- AlTiN₂ in No. 123: r2SCAN+rVV10 formation energy -1.59 eV per atom
- LiGaTi2O6 in C2/m: DFT-r2SCAN formation energy -2.76 eV per atom